non-crystalline InGaZnO4, H atom (of a hydroxyl; nearest O at 0.995 and 1.66 Å; its O has Ga at 1.84 Å (which has 5 O), Zn at 2.00 Å (5 O)) at interstitial H (charge -1; as a hydroxyl; nearest metals Zn at 2.3 Å, Ga at 2.5 Å, Zn at 2.8 Å, Ga at 2.9 Å and Ga at 3.2 Å) by DFT (r2SCAN) (remark: such values missed their lab check, which had only other elements; a learned potential made the glass; it may ionize in a larger cell; metals trap two of the electrons, and in HSE06 such forms are almost never as stable as charge +1; includes a lasting rearrangement of the glass) → quadrupole coupling C_Q of ²H 0.207 MHz, field-gradient asymmetry η 0.09